## MnNiO8Se2 (#164)
r2SCAN meta-GGA results
remark: not the ground state
unit-cell edge length a: 5.353 angstrom
cell parameter along the c axis: 6.162 angstrom